Computed values

Calculations on the (100) surface of Sr8Ca (I4/mmm) (12.4 Å film) with PET-OMat-S (machine-learned potential) yield a surface energy of 0.34 J/m².
Calculations on a 2D sheet of PtHf₂S₃Se₃ with HSE06 hybrid DFT yield a calculated widest gap near the Fermi level of 1.745 eV and a calculated gap between filled and empty levels of 1.745 eV.
With r2SCAN+D3(BJ), we obtain for Pd5BiSe2 (I4/mmm) a volume of 18.7 Å³ per atom.
With LAK, we obtain for Sn₂Sr₃GeF₁₈ (No. 155) (remark: doubtful: it includes the strain energy of another functional's geometry) a formation energy of -3.39 eV per atom.